LAK on r²SCAN geometries run on In-Ga-O in the amorphous phase (In:Ga at. ratio 1:1), O atom (bonded to 3 In and 1 Ga; 3.36 Å from the defect) at interstitial H (charge +1; as a hydroxyl; nearest metals In at 2.6 Å, In at 2.7 Å, In at 2.7 Å, In at 3.0 Å and Ga at 3.0 Å) (remark: such values missed their lab check; a learned potential made the glass; includes a lasting rearrangement of the glass) finished: C_Q(¹⁷O) = 3.13 MHz